Computed values

reaction Ru(chd)(CO)3* → Ru(CO)3* + chd* on Ru(0001) precovered with 7.5 CO per nm², 1.59 nm² cell, chd: 1,3-cyclohexadiene by RPBE//rev-vdW-DF2 (remark: the barrier may be too high, as the path starts above the reactants' lowest state; the path may rise further; only an estimate, as no saddle converged; the reactant is unbound in this method, so this means little) → transition-state energy relative to the adsorbed reactant 3.02 eV
dissociation of adsorbed cyclo[C(CH₂CH₃)CH₂CH₂CH₂CH] into cyclo[C(CH₂CH₃)CH₂CH₂CHCH]* and H* on Ir(100) by r²SCAN+rVV10//rev-vdW-DF2 (remark: the same calculation in rev-vdW-DF2 missed its lab check) → transition-state energy relative to the adsorbed reactant 0.33 eV, apparent activation barrier, referenced to the gas-phase reactant -1.83 eV
dissociation of adsorbed N₂H₄ into 2 adsorbed NH₂ on Mo(321) at a Cp precoverage of 2.4 nm⁻², cell cross-section 1.67 nm^2 by RPBE//rev-vdW-DF2 (remark: the layer has a lower arrangement that the search missed) → transition-state energy relative to the adsorbed reactant 0.41 eV
the reaction Ni(iPr-dad)2* → Ni(CH3CH(CH3)NCHCHNC(CH3)CH3)(iPr-dad)* + H* on Ni/Si-terminated NiSi(111) precovered with 2.6 H per nm², 1.54 nm² cell, iPr-dad: 1,4-diisopropyl-1,4-diazabutadiene by RPBE//rev-vdW-DF2 (remark: the reactant is unbound in this method, so this means little) → transition-state energy relative to the adsorbed reactant 0.56 eV
reaction HCl* → Cl* + H* on Ni-terminated δ-Ni2Si(100) (axes b < a < c) precovered with 5.7 Cl per nm², cell cross-section 1.05 nm^2 by RPBE//rev-vdW-DF2 (remark: an adsorbed state may be short-lived) → transition-state energy relative to the adsorbed reactant 0.38 eV
reaction HfH(cyclo[CCHCHCHCH])(Cp)* → HfH(Cp)* + cyclo[CCHCHCHCH]* on Hf/N-terminated HfN(100) by rev-vdW-DF2 (remark: this method missed its lab check; the saddle has no imaginary mode on a rigid slab) → transition-state energy relative to the adsorbed reactant 1.58 eV
surface reaction Al(CH₃)₂Cl(a) → Al(CH₃)Cl(a) + CH₃(a) on Al-terminated Al₃Ti(110) with Br preadsorbed at 8.6 atoms nm⁻², cell cross-section 1.4 nm^2 by rev-vdW-DF2 (remark: this method missed its lab check on clean surfaces' barriers; the surface itself rearranges; the layer rearranges into a lower form than its reference; the layer has a lower arrangement that the search missed; counts from the reactant's rearranged layer; the top may be too high, as its layer is in a higher form than the reactant's; may include a further rebuilding of the surface; a lower path, on which other bonds change too, may exist; only an estimate, as no saddle converged) → transition-state energy relative to the adsorbed reactant 4.28 eV
AlHCl* → AlH* + Cl* on Al/Cu-terminated θ-CuAl₂(101) by r²SCAN+rVV10//rev-vdW-DF2 (remark: the same calculation in rev-vdW-DF2 missed its lab check) → transition-state energy relative to the adsorbed reactant 0.32 eV
reaction CoCp(CO)2* → Co(cyclo[CCHCHCHCH])(CO)2* + H* on Si-terminated CoSi2(111) precovered with 5.4 CH3 per nm², cell cross-section 1.49 nm^2 by r²SCAN+rVV10//rev-vdW-DF2 (remark: the same calculation in rev-vdW-DF2 missed its lab check on clean surfaces' barriers; the surface itself rearranges) → transition-state energy relative to the adsorbed reactant 1.05 eV, apparent activation barrier, referenced to the gas-phase reactant -0.20 eV
reaction Mo(C6H6)* → Mo* + C6H6* on Mo/Si-terminated tetragonal MoSi2(110) by rev-vdW-DF2 (remark: this method missed its lab check) → transition-state energy relative to the adsorbed reactant 1.98 eV
RhCl(CO)₂(a) → RhCl(CO)(a) + CO(a) on boron-precovered rhodium (211) at 10.3 B nm⁻², cell cross-section 1.07 nm^2 by RPBE//rev-vdW-DF2 (remark: it may split as it lands) → transition-state energy relative to the adsorbed reactant 0.21 eV
the reaction Si(CH3)3(OCH(CH2N(CH3)2)(CH3))* → dmap* + Si(CH3)3* on Ni(111), dmap: 1-dimethylamino-2-propoxide by RPBE//rev-vdW-DF2 (remark: the reactant is unbound in this method, so this means little) → transition-state energy relative to the adsorbed reactant 2.19 eV
reaction Al(CH3CH(CH2)CH3)2(iPr-amd)* → Al(CH3CH(CH2)CH3)2* + iPr-amd* on Al-terminated Ni2Al3(10-11), iPr-amd: N,N'-diisopropylacetamidinate by rev-vdW-DF2 (remark: this method missed its lab check; the barrier may be far too high, as the path may not begin at the reactant's lowest pose) → transition-state energy relative to the adsorbed reactant 0.59 eV, apparent activation barrier, referenced to the gas-phase reactant -1.04 eV
adsorbed PCH₃ → adsorbed CH₃ + adsorbed P on η2-CuAl(001) with Al/Cu termination, lattice axes labelled so that b < c < a by rev-vdW-DF2 (remark: this method missed its lab check) → transition-state energy relative to the adsorbed reactant 1.07 eV
Si₂Cl₆* → SiCl₂SiCl₃* + Cl* on Co/Si-terminated CoSi(100) with 1.9 Cp/nm² preadsorbed, cell cross-section 1.56 nm^2 by RPBE//rev-vdW-DF2 (remark: the reactant is unbound in this method, so this means little) → transition-state energy relative to the adsorbed reactant 0.05 eV
F atom transfer from adsorbed Al(C₂H₅)F to the Al-terminated NiAl(100) surface, leaving Al(C₂H₅)* by RPBE//rev-vdW-DF2 → transition-state energy relative to the adsorbed reactant 0.32 eV